Computed values

Crystal & Space group & Case & Theory & Remark & Ionization energy [eV] \\
\hline
ilmenite-type ZnSnO$_{3}$(10$\bar{1}$1) surface & No. 148 & 4.4-Å-thick slab & DFT (r2SCAN) & - & 7.00 \\
Ca$_{2}$Ge$_{3}$O$_{8}$(110) surface & No. 12 & 15.4-Å-thick slab & r2SCAN+D3(BJ)-ATM & - & 7.02 \\
alpha-ZrI$_{2}$ & - & 2D form, number of layers: 2 & HSE12 & - & 4.50 \\
Hf2Pt2S3Se5 & - & neutral S-on-Pt antisite in a sheet, 36-atom cell & DFT (LDA) & doubtful & 5.77 \\
LiCN(010) surface & No. 62 & 9.1-Å-thick slab & TASK & - & 8.04 \\
CaSb2F12 & C2 & sheet, 1 layer & rVV10 & - & 10.73 \\
CdZnSSe(010) surface & No. 6 & 14.1-Å-thick slab & DFT (PBEsol) & - & 5.75 \\
InAl4N5 & I-4 & (100) surface, 10.6 Å film & r2SCAN+SOC & - & 5.99 \\